First-principles data

When zinc-blende Sn0.5Ge0.5 is calculated with r2SCAN, the electronic DOS in a window of about ±0.4 eV centered on the Fermi energy is 0.037 states/eV per atom.
When CoAgAl2 (Cmme) is calculated with r2SCAN, the formation energy from the elements is -0.17 eV per atom.
When the (110) surface plane of AuBa2Sb (Fm-3m) (14.3 Å thin film) is calculated with optB86b-vdW, the calculated E_g (direct) is 0.618 eV.
We ran HSE06 on Rb2Li2ThO4 (C2/m) and found that its calculated maximum bandgap in the neighbourhood of the Fermi energy is 4.990 eV and its calculated energy gap between occupied and unoccupied states is 4.990 eV.
We ran PBEsol on the (110) surface plane of W2NbGe2Si4 (I4mm) (6.9 Å thin film) and found that its surface formation energy is 2.27 J/m^2.
When MnHgF6 (C2/m) is calculated with HSE06+D3(BJ), the magnetic moment is 0.38 μB/atom.
We ran r2SCAN on Zr6Co3RuSn6 (P-6) and found that its density is 8.273 g cm⁻³, its average nearest-neighbour interatomic distance is 2.758 angstrom, its unit cell dimension a is 7.294 angstrom, its c is 6.697 angstrom, its mean separation ⟨d⟩ between cobalt and its 9 closest neighbors is 2.768 angstrom and its mean separation ⟨d⟩ between ruthenium and its 9 closest neighbors is 2.800 angstrom.
We ran PBEsol on the (110) surface plane of Rh2MnZr (Fm-3m) (4.4 Å thin film) and found that its electronic DOS in a window of about ±0.2 eV centered on the Fermi energy is 0.720 states/eV per atom, its DOS spin polarization near E_F is -1.17 % and its maximum site-projected spin moment is 3.845 μ_B.
When the (010) surface plane of Sn2AuCu2Ag (Cmcm) (6.3 Å thin film) is calculated with HSE06, the calculated energy band gap is 0.00 eV.
We ran SevenNet-0 (machine-learned potential) on N substituting for O in Cu2GdO4 (I41/a) (substituted fraction x = 1/16) and found that its energy of substitution is 3.68 eV.
When the (100) surface plane of NiTlO3 (Pnma) (8.0 Å thin film) is calculated with HSE06 (remark: doubtful), the EA is 6.34 eV.
We ran BLYP on a slab model of the (110) surface of Au2La (ca. 8 Å thick, outermost gold exchanged for platinum) and found that its electronic DOS in a window of about ±0.2 eV centered on the Fermi energy is 0.567 states/eV per atom.
When the (100) surface plane of GaPt2CaSi (P4/nmm) (4.1 Å thin film) is calculated with TM (remark: doubtful: it includes the strain energy of another functional's geometry), the surface formation energy is 1.32 J/m^2.
We ran PBEsol on a neutral Ga vacancy defect (site 2 of 2) in Ga4Ca (P-1) (in the gallium-rich limit, using a cell of 25 atoms) and found that its energy of formation is 0.66 eV.
When ordered Sr2Si0.5Ge0.5F8 (C2/m) is calculated with HSE06, the calculated energy band gap is 7.97 eV.
We ran r2SCAN on the (110) surface of TiNi4 (I4/m) (11.9 Å film) and found that its electronic DOS in a window of about ±0.2 eV centered on the Fermi energy is 1.137 states/eV per atom.
We ran r2SCAN+SOC on a neutral Ta-on-Ti antisite defect in RuMoTaTi (F-43m) (32-atom supercell) and found that its electronic DOS in a window of about ±0.4 eV centered on the Fermi energy is 0.618 states/eV per atom.
We ran LDA on In2AuNa3 (Fd-3m) and found that its electronic DOS in a window of about ±0.4 eV centered on the Fermi energy is 0.340 states/eV per atom.
We ran PBEsol on the (11-20) surface plane of Sn2CuAu (R-3) (11.0 Å thin film) and found that its surface formation energy is 0.83 J/m^2.
We ran vdW-DF2 on Ag substituting for In in InNb2Hf2 (I4/mmm) (substituted fraction x = 1/5) and found that its electronic DOS in a window of about ±0.4 eV centered on the Fermi energy is 0.927 states/eV per atom.
When C substituting for N in B2NP (P-4m2) (substituted fraction x = 1/16) is calculated with r2SCAN, the unit cell dimension a is 2.896 angstrom, the c is 8.220 angstrom, the average distance from the dopant site to its 4 nearest neighbors is 1.666 angstrom and the relative change in volume per atom is 0.093 %.
When Bi substituting for S (site 3 of 3) in GaCd2AgS4 (Pmn21) (substituted fraction x = 1/16) is calculated with N12, the calculated energy gap between occupied and unoccupied states is 0.036 eV.
We ran PBEsol on the (11-20) surface plane of ordered ScTe0.5S0.5 (R3m) (7.5 Å thin film) and found that its work function is 3.48 eV.
We ran PBEsol on Ta substituting for Ti (next to 12 Co and 4 Ti) in Co8NbTi3 (Cm) (substituted fraction x = 1/9) (remark: doubtful: it relaxed to a cell whose proportions differ from the given one's by over 8%) and found that its electronic DOS in a window of about ±0.4 eV centered on the Fermi energy is 1.339 states/eV per atom.